DFT results

[r²SCAN] Sr2Gd5As3Te4 (space group I4/mmm, tetragonal): K0 = 54 GPa
[r²SCAN] Ba2Ta5O9 (space group P4/mmm, tetragonal): K0 = 207 GPa
[r²SCAN] Na3Ga(HPO4)(PO4)(OH) (space group C2/m, monoclinic): K0 = 65 GPa
[r²SCAN] CsAlAs2S5 (space group P1): K0 = 17 GPa